At the PET-OMat-S (machine-learned potential) level, the Ge(Bi) defect (site 2 of 2) in CuBi₄Te₇ (space group P-3m1) (1 in every 12 substituted) (remark: doubtful: it includes the strain energy of another functional's geometry) shows a ΔE_sub of 0.47 eV.
At the HSE06 hybrid DFT level, the Sn(Sb) defect (next to 4 Ga) in InGa₄As₂Sb₃ (space group I-4m2) (1 in every 15 substituted) shows a ΔE_sub of 1.21 eV.
At the DFT (PBEsol) level, Hf substituting for Pd (site 1 of 3) in PdSe (space group P42/m) (1 in 16) shows a ΔE_sub of -2.29 eV.
According to HSE06 hybrid DFT, the Bi(Se) defect (site 2 of 2) in InAlSe₂ (space group Cc) (1 in every 16 substituted) (remark: doubtful: it includes the strain energy of another functional's geometry) has a ΔE_sub of 2.71 eV.
At the SevenNet-l3i5 (machine-learned potential) level, the Pt(Rh) defect (next to 3 Ge and 8 Zn) in Rh₂Zn₄GeSi (space group P-6m2) (1 in every 8 substituted) shows a ΔE_sub of -0.02 eV.
At the DFT (PBEsol) level, the S(O) defect in antiperovskite Ba₃SnO (space group Pm-3m) (1 in every 8 substituted) shows a ΔE_sub of 2.27 eV.
According to r²SCAN+rVV10+SOC, the Ag(Cu) defect in wurtzite-stannite MgCu₂SiS₄ (1 in every 8 substituted) has a ΔE_sub of 0.46 eV.
At the MACE-MPA-0 (machine-learned potential) level, the Cs(Ba) defect (14-fold site) in Ba₃Ag₂ (space group R-3) (1 in every 18 substituted) shows a ΔE_sub of 0.76 eV.